DFT results

Formula & System & Method & Remark & Harmonic vibrational frequency (intensity-weighted average) [cm^-1] & ν̃_harm with H replaced by ²H [cm^-1] \\
\hline
α-cristobalite SiO$_{2}$(101) surface with 4.9 single silanol groups per nm² & band of the antisymmetric Si-C stretch of CH3 bonded to Si (mixed with the motion of the slab's own bonds; rock of CH3 bonded to Si; 2 modes per cell) at the reacting site before the step O-SiMe3* + ZrCl4 → O-ZrCl3* + SiMe3Cl (earlier: SiMe3(NMe2) binds at O-H and loses NMe2 as HNMe2), cell area 1.6 nm² & r2SCAN+rVV10 & such values missed their lab check in r2SCAN+rVV10; less sure, as it couples to atoms that were held & 690 & 589 \\